{"compound": "AsBiMg2Rb2", "space_group": "Imma", "method": "PET-OMat-S (machine-learned potential)", "V/N [Å³/atom]": 33.8}
{"compound": "ordered CdS0.6Se0.4", "space_group": "Imm2", "method": "r2SCAN", "theoretical E_g [eV]": 1.20}